DFT results

BiCu2SbS2F4 (Amm2) | vdW-DF-cx (remark: doubtful: it relaxed to a cell whose proportions differ from the given one's by over 8%) | E_f -1.36 eV atom⁻¹
Sr4InAu3N4 (strontium indium gold nitride) (I4mm) | SevenNet-0 (machine-learned potential) | E_f -0.32 eV atom⁻¹
Sn2Si3Ge2C (Pm) | PET-OMat-S (machine-learned potential) | E_f 0.30 eV atom⁻¹
intermetallic Fe2Pt3 (Fdd2) | LDA (remark: doubtful: it includes the strain energy of another functional's geometry) | E_f -0.04 eV atom⁻¹
intermetallic Zr5ScFe4Cu2 (I4/mmm) | SevenNet-0 (machine-learned potential) | E_f -0.20 eV atom⁻¹
ordered NiGa0.8Al0.2 (P4/mmm) | r2SCAN+rVV10 | E_f -0.44 eV atom⁻¹
SnIn2TeO8 (Cmmm) | LDA (remark: doubtful: it includes the strain energy of another functional's geometry) | E_f -1.79 eV atom⁻¹
intermetallic CrCo5Ga4 (P4/mmm) | PBEsol | E_f -0.24 eV atom⁻¹
6H-RuBaO3 | MS0 (remark: doubtful: it includes the strain energy of another functional's geometry) | E_f -1.97 eV atom⁻¹
NbSe2Br2 (C2/m) | MS1 (remark: doubtful: it includes the strain energy of another functional's geometry) | E_f -0.81 eV atom⁻¹
VSb3Rh12 (Im-3m) | PET-OMAD-S (machine-learned potential) | E_f -0.30 eV atom⁻¹
La2AgSi (lanthanum silver silicide) (P2_1/m) | LDA (remark: doubtful: it includes the strain energy of another functional's geometry) | E_f -0.41 eV atom⁻¹
NbRu3Ge2 (niobium ruthenium germanide) (P4/mmm) | r²SCAN | E_f -0.26 eV atom⁻¹
Cs2Te3 (Cmc21) | PET-OMat-S (machine-learned potential) | E_f -0.78 eV atom⁻¹
ordered Hf0.5Zr0.5Ta0.75Nb0.25Sn (C2) | PET-OMat-S (machine-learned potential) | E_f -0.30 eV atom⁻¹
intermetallic In2Au2Sn (P2_1/m) | r²SCAN | E_f -0.21 eV atom⁻¹